Calculations on trigonal HfSnTe4 (No. 164) with revTPSS yield a density of states within about 0.2 eV of the Fermi level of 0.336 states/eV per atom.